Computed values

According to DFT-r2SCAN, Ba4RhAu (space group No. 123) has a density of 6.088 g/cm³, a mean distance to the nearest neighbour of 3.311 Å, a lattice constant a of 5.454 Å, a lattice constant c of 7.788 Å and a mean distance from Ba to its 10 nearest neighbours of 3.662 Å.
At the DFT-r2SCAN level, TaNbSn4 (space group No. 97) shows a density of 9.261 g/cm³, a mean distance to the nearest neighbour of 2.899 Å, a mean distance from Ta to its 10 nearest neighbours of 2.923 Å and a mean distance from Nb to its 10 nearest neighbours of 2.923 Å.